Simulation summary

According to HSE06-D3(BJ)//r2SCAN+rVV10, the ligand transfer F* + Si(CH3)4 → CH3* + SiF(CH3)3, which hands CH3 to a top Sr atom (originally bonded to 7 F) on (111) facet of SrF2 (cell area 1.29 nm²) (remark: not checked against measurements) has a pre-reaction adsorption energy, negative for a bound state of -0.50 eV, an energy change of reaction, separated reactants to products after desorption of 1.50 eV, a final-state energy before desorption, relative to the separated reactants of 0.85 eV and an E_des of the gaseous product of 0.65 eV.

According to ωB97M-V/SMD//B3LYP-D4, the second intermediate state on the reaction path for Si–O bond rupture by HF in water-solvated Si(OSiH3)F2-OSiH3 (cluster model for SiO2) (4 further explicit waters, etchant at 1 mol/L, associative path; at this point: adduct) has a Wiberg bond order between the central Si and the leaving O of 0.51, an IAO charge on the central Si atom of 1.93 e and a net atomic charge of the leaving O from IAO population analysis of -0.98 e.

According to harmonic transition-state theory on RPBE//rev-vdW-DF2, the reaction SiClF3(a) → SiClF2(a) + F(a) on RhSi(011) in the MnP structure with Si termination (axes b < a < c) has a log10 of the reverse rate coefficient in s⁻¹ per surface site at 300 °C, for unit coverages of the reacting species of -3.6 and a log10 of the reactive sticking probability at 300 °C of -14.5.

According to r2SCAN+rVV10, an N atom (bonded to 2 C and Sn; one of 2 alike) of intact adsorbed Sn(NMe2)4 on bare (111)-oriented iridium surface (areal coverage of 0.98 per square nanometer) (remark: partly dissociated, with a bond stretched by over 18%; at best metastable, as a reacted form is lower) has a shortest N–C bond length of 1.44 Å, a longest N–C bond of 1.45 Å, a bond distance R(N–Sn) of 2.08 Å and a z − z(top heavy atom of the adsorbate-free surface) of 3.8 Å.

At the HISS + transition-state theory with a kT/h prefactor level, a Si dangling bond (backed by three Si, a model of the Pb1 centre) near the interface of Si4O5N2 on Si(001) (1.0 Å into the Si from interface 2, total charge 0, reaction: Si-H → bare Si + H in a nearby bond) (remark: one path at one site in one model; the products have a lower arrangement; the same calculation in HSE06 missed its lab check) shows a zero-point-corrected log10 of the reverse reaction rate in s⁻¹ at 125 °C of 8.0 and a zero-point-corrected log10 of the reverse reaction rate in s⁻¹ at 400 °C of 10.2.

At the rev-vdW-DF2 level, the band of the antisymmetric C-H stretch of CH3 bonded to Si (4 modes per cell) at the reacting site after the step N-H* + SiMe2(NMe2)2 → N-SiMe2(NMe2)* + HNMe2 on β-Si3N4(0001) surface terminated with 6.0 NH2 and 6.0 NH per nm² (simulation cell of 1.5 nm²) (remark: not checked against measurements; the product may have lower forms) shows an IR intensity per cell with the field normal to the surface of 17 km/mol.

According to RPBE//r2SCAN+rVV10, the reaction HCl(g) → HCl(surface, split or whole) on initially bare Si0.5Ge0.5(100), with buckled dimers (p(2×2)), after adsorbing 4.9 HCl per nm² (cell area 1.23 nm²) (remark: r2SCAN+rVV10 missed its lab check on metals; a rebuilt layer, which a real surface needn't reach; one random arrangement of the alloy) has a mean ΔE_rxn from zero up to this coverage of -1.38 eV and an incremental reaction energy, averaged from 3.3 per nm² up to this coverage of -0.43 eV.

At the LDA level, wurtzite Al0.67Sc0.33N:Ca (6.25% of cation sites) with compensating N vacancies (2.08% of N sites) (zero external stress, random alloy modelled by one Al29Sc16Ca3N47 SQS) (remark: not checked against measurements) shows an a-axis lattice parameter of 3.298 Å and a unit-cell edge c of 4.890 Å.

At the r2SCAN level, cubic LaPt4In (F-43m, no. 216) (relaxed using the r2SCAN functional) shows an average Fermi velocity of 4.14 ×10⁵ m/s.

At the r2SCAN level, an O atom (neighbours Ga at 1.88 Å (which has 4 O), Ga at 1.91 Å (4 O), Zn at 2.06 Å (4 O), Zn at 2.40 Å (4 O); 2.29 Å from the defect) at an O vacancy (charge 0; the missing O was bonded to 1 In, 1 Ga and 1 Zn; nearest metals Zn at 2.2 Å, In at 2.2 Å, Ga at 2.6 Å, Zn at 3.2 Å and Zn at 3.3 Å) in low-density a-InGaZnO4 model with ρ = 5.53 g·cm⁻³ (remark: not checked against measurements; a learned potential made the glass; it may ionize in a larger cell; with the core hole its sign may differ) shows an initial-state oxygen 1s core-electron binding energy minus its mean value in the film without defects of 1.40 eV and an initial-state O 1s core-level shift (CLS) from the same atom's binding energy in the pristine structure of 0.87 eV.

According to r2SCAN, missing O atom with H added, near the boundary of amorphous Al2O3 on amorphous In3GaZn2O8 (depth in a-Al2O3 = 0.4 Å, relative to interface 1) (remark: one site in one model; a lower structure may be missing; the passivant doesn't stay bonded at the defect; includes a wider rearrangement of the stack; its depth differs with its charge; not checked against measurements) has a ΔE_pass relative to H2 molecules, EF at mid-gap of a-In3GaZn2O8 (negative = exothermic) of -1.26 eV.

According to CCSD(T)//ωB97X-D3(BJ), the gas-phase EI fragmentation TiF2Cl + e⁻ → [TiF2]⁺ + Cl + 2e⁻ (remark: not checked against measurements) has a thermochemical onset at 0 K of 12.76 eV.

According to HSE06 ΔSCF, an O atom (bonded to 3 Al at 1.81 to 1.98 Å; 4.8 Å from the defect's centre; 1.0 Å into the amorphous Al2O3 from the interface) at an O vacancy (charge 0; 2.0 Å into the amorphous Al2O3 from the interface) in a stack of a-Al2O3 on a-InGaZnO4 (remark: atoms' shifts narrowly missed their lab check; one small model of the interface; includes a wider rearrangement of the stack) has an O 1s CLS vs. the same atom with the defect absent of 1.17 eV.

According to r2SCAN+rVV10//rev-vdW-DF2, CH3CH2CH2CH2_ad → CH3CH2CH2CH_ad + H_ad on Al-terminated γ-TiAl (110) (remark: the same calculation in rev-vdW-DF2 missed its lab check; the slab's lower magnetic state isn't used) has an activation energy (Ea) relative to the adsorbed reactant state of 0.72 eV.

At the LC-ωPBE-D3(BJ)/SMD//B3LYP-D4 level, HF attack on Si(OH)3-CH2SiH3 (a cluster representing SiC or SiCO) in water leading to Si–C cleavage (microsolvated by 3 extra waters, 1 mol/L etchant, direct reaction without forming an adduct, not the most favorable path found) (remark: this method missed its lab check) shows a free energy of activation ΔG_act (25 °C, max. rise from reactants or any prior minimum) of 172.2 kJ/mol.

According to r2SCAN, a Ta atom (bonded to 5 C at 2.05 to 2.31 Å; in the electrode's outer plane) in a stack of (001)-oriented monoclinic HfO2 between (001)-oriented TaC electrodes (remark: one small model of the interface) has a tantalum net charge from Bader partitioning of the ground-state density of 1.92 e.